Compound	Symmetry	Case	Theory	Remark	Result
monoclinic ZrO2	P21/c	C on O's site next to Ga on Zr's site, charge +3, on the O site with 3 Zr at 2.05 to 2.16 Å, atom: C with 2 O at 1.28 Å and 1 Ga at 1.92 Å, part of the defect	r2SCAN meta-GGA	-	QTAIM atomic charge of C in the ground state 1.30 e
clean 4H-SiC (112̄0)	-	C atom (bonded to 3 H and Si; one of 3 alike) of intact adsorbed SiMe3Cl, areal coverage of 0.93 per square nanometer	r²SCAN on r²SCAN+rVV10 geometries	at best metastable, as a reacted form is lower	atoms-in-molecules (AIM) charge on C in the ground state -0.71 e; Q_Bader of C (final state, incl. core-hole charge) -1.42 e; extra electrons in the adsorbate's Bader volumes with the core hole relative to the ground state (overestimate of charge transfer) 0.11; initial-state ΔBE(C 1s) range across like atoms (max − min) 0.30 eV